First-principles data

crystal & symmetry & theory & frequency of the highest optical mode at Γ in the computed cell [1/cm] \\
\hline
Y3AlSe2 & C2/m & PET-MAD-S 1.6 (machine-learned potential) & 309.0 \\